According to HSEsol, Ge2SnClF7 in Cm has a calculated band gap of 4.4 eV.
At the HSE level, a (100) slab of CdSbP in C2, #5 (4.4 Å thin film) shows a calculated band gap of 1.6 eV.
According to HSE06+D3(BJ), a two-dimensional (2D) nanosheet of WReS4 in P-1, #2 (2-layer stack) has a calculated band gap of 0.5 eV.
At the HSE level, the (010) surface of Y7Pt2Se2 in Imm2 (15.1 Å film) shows a calculated band gap of 0.0 eV.
According to HSE, Cr3Fe in R-3m, #166 has a calculated band gap of 0.0 eV.
At the HSE level, a (110)-cut slab of Y3ZnGa2 (approximately 10 Å thick, with In on the outermost Ga sites) shows a calculated band gap of 0.0 eV.
According to HSE12s, CaTa2Ru3 in P4/mmm, #123 has a calculated band gap of 0.0 eV.
According to GGA-PBEsol, a (010) slab of Ag2SnSe3 in Fdd2, #43 (12.8 Å thin film) has a calculated band gap of 0.4 eV. In the lab, bulk Ag2SnSe3 (phase not stated) shows a band gap of 0.81 eV (293 K, photoelectric gap, photoconductivity).
At the GGA-PBEsol level, a (10-10) slab of LiYbCu2P2 in P-3m1, #164 (13.6 Å thin film) shows a calculated band gap of 0.0 eV.
According to HSE, a (100) slab of SrRuRhP2 in I-4m2, #119 (3.9 Å thin film) has a calculated band gap of 0.0 eV.
According to GGA-PBEsol, ScAg2Al3 in P6/mmm, #191 has a calculated band gap of 0.0 eV.
At the GGA-PBEsol level, a (10-10) slab of Hf2Zr3N4 in P-3m1, #164 (11.1 Å thin film) shows a calculated band gap of 0.0 eV.